DFT results

LiNbO3-type LiTaO₃, Sr_Ta; r2SCAN meta-GGA (remark: this charge state isn't settled); distance from the Sr atom to its nearest neighbour, O (charge -3): 2.27 Å; displacement of the Sr atom from the lattice site (charge -3): 0.16 Å